the aqueous cleavage of the Zn-O bond of Zn(OH)(H2O)2-OSn(OH)3 (a cluster model of an oxide of In, Ga, Zn or Sn, such as IGZO or ITO) by water (+3 explicit H2O, pure H2O, hydrolysis) was studied in r²SCAN-D4/SMD//B3LYP-D4 (remark: this method missed its lab check; the metal has fewer neighbors than in many solids, so may react far more easily than its film; the metal may hold too few waters; ωB97M-V's barriers on metals are below measured ones; forms with a further bridge, which can be much lower, were left out), where its activation free energy at 25 °C (largest rise from the reactants or any earlier minimum) equals 23.6 kJ mol⁻¹ and its log10(k<sub>Eyring</sub>/s⁻¹) per bond at 25 °C in pure water equals 8.7.
Within ωB97M-V/SMD//B3LYP-D4, the cleavage of the Al–O bond by H<sub>2</sub>O<sub>2</sub> (O–O bond retained) in water for the AlF<sub>2</sub>(H<sub>2</sub>O)-OAl(OH)<sub>2</sub>(H<sub>2</sub>O) cluster model of Al<sub>2</sub>O<sub>3</sub> (microsolvated by 3 extra waters, 1 mol/L etchant, metal binds the entering ligand first) (remark: this method missed its lab check; the metal has fewer neighbors than in many solids, so may react far more easily than its film; the metal may hold too few waters; ωB97M-V's barriers on metals are below measured ones; forms with a further bridge, which can be much lower, were left out) is found to have an activation free energy at 25 °C (largest rise from the reactants or any earlier minimum) of 53.3 kJ mol⁻¹ and a log10 of the Eyring rate constant per bond (s⁻¹) at 25 °C and 1 M etchant of 3.5.
Within LC-ωPBE-D3(BJ)/SMD//B3LYP-D4, Si-Ge bond oxidation by H<sub>2</sub>O<sub>2</sub> + NH<sub>3</sub> in water (SiGe, cluster model SiH<sub>2</sub>(GeH<sub>3</sub>)-GeH<sub>3</sub>) (stepwise oxidation by 1 molar preassociated etchant with 3 added explicit waters) (remark: this method missed its lab check; ωB97M-V's barriers for Ge and SiGe are far above those from measured etch rates) is found to have an activation free energy at 25 °C (largest rise from the reactants or any earlier minimum) of 114.0 kJ mol⁻¹ and a log10 k (Eyring, per bond, k in s⁻¹, 25 °C, 1 M preassociated etchant) of -7.2.
Within ωB97M-V/C-PCM//B3LYP-D4, the Si(NH<sub>2</sub>)<sub>2</sub>(OH)-NHSiH<sub>3</sub> + H2O reaction in aqueous solution (H<sub>2</sub>PO<sub>4</sub>⁻-assisted Si–N cleavage, silicon nitride cluster model) (3 additional explicit waters, etchant concentration 1 mol/L, associative mechanism, alternative to the lowest-energy path located) (remark: this method missed its lab check; ωB97M-V's Si-N barriers are far below those from measured etch rates) is found to have an activation free energy at 25 °C (largest rise from the reactants or any earlier minimum) of 59.5 kJ mol⁻¹.
Within LC-ωPBE-D3(BJ)/SMD//B3LYP-D4, the aqueous oxidation of the Si-Si bond of Si(OH)-Si under the dimer of a nine-atom cage cut from Si(100) and capped with H (a cluster model of silicon) by peracetic acid (microsolvated by 3 additional H2O, c(etchant) = 1 mol/L, oxidation in multiple steps) (remark: this method missed its lab check) is found to have an activation free energy at 25 °C (largest rise from the reactants or any earlier minimum) of 94.9 kJ mol⁻¹ and a log10 of the Eyring rate constant per bond (s⁻¹) at 25 °C and 1 M etchant of -3.8.
hydrolysis of the Si–Ge bond in the SiGe cluster model Si(GeH<sub>3</sub>)F<sub>2</sub>-GeH<sub>3</sub> by H2O in aqueous solution (pure water, 3 explicit water molecules added, via the associative pathway) was studied in PBE0-D3(BJ)/SMD//B3LYP-D4 (remark: this method missed its lab check; ωB97M-V's barriers for Ge and SiGe are far above those from measured etch rates), where its activation free energy at 25 °C (largest rise from the reactants or any earlier minimum) equals 61.9 kJ mol⁻¹ and its log10(k<sub>Eyring</sub>/s⁻¹) per bond at 25 °C in pure water equals 1.9.
Within ωB97M-V/C-PCM//B3LYP-D4, the cleavage of the Ge–Ge bond in the Ge cluster model GeH<sub>2</sub>F-GeH<sub>3</sub> by aqueous OH⁻ (associative pathway, 3 additional explicit waters, etchant concentration 1 mol/L) (remark: this method missed its lab check; ωB97M-V's barriers for Ge and SiGe are far above those from measured etch rates) is found to have an activation free energy at 25 °C (largest rise from the reactants or any earlier minimum) of 77.4 kJ mol⁻¹ and a log10 of the Eyring rate constant per bond (s⁻¹) at 25 °C and 1 M etchant of -0.8.
aqueous Si-N scission with OH⁻ as the etching species (Si(CH<sub>3</sub>)<sub>2</sub>(NH<sub>2</sub>)-NHSiH<sub>3</sub> cluster for SiCN) (associative pathway, 3 additional explicit waters, etchant concentration 1 mol/L) was studied in ωB97M-V/C-PCM//B3LYP-D4 (remark: this method missed its lab check; ωB97M-V's Si-N barriers are far below those from measured etch rates), where its activation free energy at 25 °C (largest rise from the reactants or any earlier minimum) equals 92.1 kJ mol⁻¹ and its log10 of the Eyring rate constant per bond (s⁻¹) at 25 °C and 1 M etchant equals -3.3.
the aqueous oxidation of the Si-Si bond of SiH2(OH)-Si(GeH3)3 (a cluster model of SiGe) by HO2⁻ (microsolvated by 3 additional H2O, c(etchant) = 1 mol/L, oxidation in multiple steps) was studied in r²SCAN-D4/SMD//B3LYP-D4 (remark: this method missed its lab check), where its activation free energy at 25 °C (largest rise from the reactants or any earlier minimum) equals 33.2 kJ mol⁻¹ and its log10 of the Eyring rate constant per bond (s⁻¹) at 25 °C and 1 M etchant equals 7.0.
the cleavage of the Si–O bond by aqueous F⁻ in the SiF<sub>3</sub>-OSi(OH)<sub>2</sub>F cluster model of SiO<sub>2</sub> (associative pathway, 3 additional explicit waters, etchant concentration 1 mol/L) was studied in ωB97M-V/SMD//B3LYP-D4 (remark: this method missed its lab check), where its activation free energy at 25 °C (largest rise from the reactants or any earlier minimum) equals 45.8 kJ mol⁻¹ and its log10 of the Eyring rate constant per bond (s⁻¹) at 25 °C and 1 M etchant equals 4.8.
Ge–O bond cleavage in GeH<sub>2</sub>(GeH<sub>3</sub>)–OH (germanium cluster model) by HF in aqueous solution (associative pathway, 3 additional explicit waters, etchant concentration 1 mol/L) was studied in PBE0-D3(BJ)/SMD//B3LYP-D4 (remark: this method missed its lab check), where its activation free energy at 25 °C (largest rise from the reactants or any earlier minimum) equals 63.4 kJ mol⁻¹ and its log10 of the Eyring rate constant per bond (s⁻¹) at 25 °C and 1 M etchant equals 1.7.
Within PBE0-D3(BJ)/SMD//B3LYP-D4, the aqueous cleavage of the Si-O bond of SiH2(OSiH3)-OSiH3 (a cluster model of hydrogen silsesquioxane) by HF (3 further explicit waters, etchant at 1 mol/L, associative path) (remark: this method missed its lab check) is found to have an activation free energy at 25 °C (largest rise from the reactants or any earlier minimum) of 50.4 kJ mol⁻¹ and a log10 of the Eyring rate constant per bond (s⁻¹) at 25 °C and 1 M etchant of 4.0.
the aqueous cleavage of the Si-C bond of Si(CH2SiH3)F2-CH2SiH3 (a cluster model of SiC or SiCO) by acid hydrolysis with H3O⁺ (3 further explicit waters, etchant at 1 mol/L, direct path with no adduct) was studied in LC-ωPBE-D3(BJ)/SMD//B3LYP-D4 (remark: this method missed its lab check; probably too high, as the hydronium must stay beside the bond), where its activation free energy at 25 °C (largest rise from the reactants or any earlier minimum) equals 200.1 kJ mol⁻¹ and its log10 of the Eyring rate constant per bond (s⁻¹) at 25 °C and 1 M etchant equals -22.3.
aqueous Si-O scission with NH<sub>2</sub>O⁻ as the etching species (Si(OSiH<sub>3</sub>)<sub>2</sub>(OH)-OSiH<sub>3</sub> cluster for SiO<sub>2</sub>) (associative pathway, 3 additional explicit waters, etchant concentration 1 mol/L) was studied in ωB97M-V/C-PCM//B3LYP-D4 (remark: this method missed its lab check; B3LYP-D4 and ωB97M-V disagree, so the saddle may be misplaced; a lower path may exist), where its activation free energy at 25 °C (largest rise from the reactants or any earlier minimum) equals 70.8 kJ mol⁻¹ and its log10 of the Eyring rate constant per bond (s⁻¹) at 25 °C and 1 M etchant equals 0.4.
the wet-etch step in which aqueous H<sub>3</sub>O⁺ breaks the Si-Br bond of SiH<sub>2</sub>(SiH<sub>3</sub>)-Br (a model cluster for silicon previously etched with a halogen) by acid hydrolysis (associative pathway, 3 additional explicit waters, etchant concentration 1 mol/L) was studied in ωB97M-V/SMD//B3LYP-D4 (remark: this method missed its lab check; rough, as its top isn't a saddle; probably too high, as the hydronium must stay beside the bond), where its activation free energy at 25 °C (largest rise from the reactants or any earlier minimum) equals 54.4 kJ mol⁻¹, its log10 of the Eyring rate constant per bond (s⁻¹) at 25 °C and 1 M etchant equals 3.3 and its log10 k<sub>Eyring</sub> (second order, per bond, k in L mol⁻¹ s⁻¹, dilute limit, 25 °C) equals 3.3.
Within PBE0-D3(BJ)/SMD//B3LYP-D4, the cleavage of the Y–O bond by H<sub>2</sub>O<sub>2</sub> (O–O bond retained) in water for the YCl<sub>2</sub>(H<sub>2</sub>O)-OY(OH)<sub>2</sub>(H<sub>2</sub>O) cluster model of Y<sub>2</sub>O<sub>3</sub> (1 M etchant, 3 extra explicit solvent waters, competing path to the lowest found, bond from metal to incoming group forms first) (remark: this method missed its lab check; rough, as a constrained structure stands in for a saddle; the metal has fewer neighbors than in many solids, so may react far more easily than its film; the metal may hold too few waters; ωB97M-V's barriers on metals are below measured ones; forms with a further bridge, which can be much lower, were left out) is found to have an activation free energy at 25 °C (largest rise from the reactants or any earlier minimum) of 38.8 kJ mol⁻¹.
Within DLPNO-CCSD(T)/CBS//B3LYP-D4 plus ωB97M-V/SMD solvation, the reaction in water of the OH⁻ anion with the silicon nitride model compound Si(OH)<sub>3</sub>-N(SiH<sub>3</sub>)<sub>2</sub> to break the Si–N bond (associative pathway, 3 additional explicit waters, etchant concentration 1 mol/L) (remark: this method missed its lab check; ωB97M-V's Si-N barriers are far below those from measured etch rates) is found to have an activation free energy at 25 °C (largest rise from the reactants or any earlier minimum) of 69.8 kJ mol⁻¹ and a log10 of the Eyring rate constant per bond (s⁻¹) at 25 °C and 1 M etchant of 0.6.
Within LC-ωPBE-D3(BJ)/SMD//B3LYP-D4, the aqueous cleavage of the Si-O bond of SiH3-OH by F⁻ (3 further explicit waters, etchant at 1 mol/L, associative path) (remark: this method missed its lab check; rough, as its top isn't a saddle) is found to have an activation free energy at 25 °C (largest rise from the reactants or any earlier minimum) of 86.7 kJ mol⁻¹ and a log10 of the Eyring rate constant per bond (s⁻¹) at 25 °C and 1 M etchant of -2.4.
the reaction of HF with Ge(OH)<sub>3</sub>–SnH<sub>3</sub> (model compound for GeSn) that cleaves the Ge–Sn linkage in aqueous solution (associative pathway, 3 additional explicit waters, etchant concentration 1 mol/L) was studied in LC-ωPBE-D3(BJ)/SMD//B3LYP-D4 (remark: this method missed its lab check), where its activation free energy at 25 °C (largest rise from the reactants or any earlier minimum) equals 144.6 kJ mol⁻¹ and its log10 of the Eyring rate constant per bond (s⁻¹) at 25 °C and 1 M etchant equals -12.5.
Within r²SCAN-D4/SMD//B3LYP-D4, the aqueous cleavage of the Si-Ge bond of Si(OSiH3)2(GeH3)-GeH3 (a cluster model of SiGe under its native oxide) by F⁻ (3 additional explicit waters, etchant concentration 1 mol/L, associative mechanism, alternative to the lowest-energy path located) (remark: this method missed its lab check; ωB97M-V's barriers for Ge and SiGe are far above those from measured etch rates) is found to have an activation free energy at 25 °C (largest rise from the reactants or any earlier minimum) of 42.5 kJ mol⁻¹.
the Si-N cleavage reaction in the SiN_x wet etch by aqueous NH<sub>3</sub> (model cluster Si(NHSiH<sub>3</sub>)<sub>2</sub>(OH)-NHSiH<sub>3</sub>) (3 additional explicit waters, etchant concentration 1 mol/L, associative mechanism, alternative to the lowest-energy path located) was studied in r²SCAN-D4/SMD//B3LYP-D4 (remark: this method missed its lab check; ωB97M-V's Si-N barriers are far below those from measured etch rates), where its activation free energy at 25 °C (largest rise from the reactants or any earlier minimum) equals 95.6 kJ mol⁻¹.
the Si-N cleavage reaction in the SiN_x wet etch by aqueous H<sub>3</sub>PO<sub>4</sub> (model cluster Si(OH)<sub>3</sub>-N(SiH<sub>3</sub>)<sub>2</sub>) (associative pathway, 3 additional explicit waters, etchant concentration 1 mol/L) was studied in ωB97M-V/SMD//B3LYP-D4 (remark: this method missed its lab check; ωB97M-V's Si-N barriers are far below those from measured etch rates), where its activation free energy at 25 °C (largest rise from the reactants or any earlier minimum) equals 72.1 kJ mol⁻¹, its log10 of the Eyring rate constant per bond (s⁻¹) at 25 °C and 1 M etchant equals 0.2 and its log10 k<sub>Eyring</sub> (second order, per bond, k in L mol⁻¹ s⁻¹, dilute limit, 25 °C) equals 0.2.
Ge–O bond cleavage in Ge(GeH<sub>3</sub>)<sub>3</sub>–OH (germanium cluster model) by HCl in aqueous solution (explicit solvation by 3 extra waters, 1 molar etchant in preassociated form, direct channel, not via an adduct) was studied in LC-ωPBE-D3(BJ)/SMD//B3LYP-D4 (remark: this method missed its lab check), where its Gibbs free energy barrier at 25 °C (largest rise from the reactants or any preceding minimum, including off-path minima) equals 29.4 kJ mol⁻¹ and its log10 k (Eyring, per bond, k in s⁻¹, 25 °C, 1 M preassociated etchant) equals 7.6.
Within ωB97M-V/SMD//B3LYP-D4, the reaction of HCl with Si(OH)<sub>2</sub>F–OSiH<sub>3</sub> (model compound for SiO<sub>2</sub>) that cleaves the Si–O linkage in aqueous solution (3 further explicit waters, etchant at 1 mol/L, its parts already together, a second alternative to the lowest path found, associative path) (remark: this method missed its lab check) is found to have an activation free energy at 25 °C (largest rise from the reactants or any earlier minimum) of 91.8 kJ mol⁻¹.